DFT results

Within r²SCAN, the (210) pyrite-type zinc disulfide surface (outermost layer half a layer of Zn, subsurface S) is found to have a tensile surface stress averaged over directions of 0.2 N/m.